DFT results

compound, theory, shortest bond from adsorbate Ir to surface Al [Å], shortest bond from adsorbate Ir to surface Ir [Å], longest Ir-C bond length within the adsorbate [Å], C-H bond length within the adsorbate [Å], C-C bond length within the adsorbate [Å]
Ir(C₂H₄)/IrAl(110) with mixed Al/Ir termination, rev-vdW-DF2, 2.48, 2.50, 2.12, 1.09, 1.43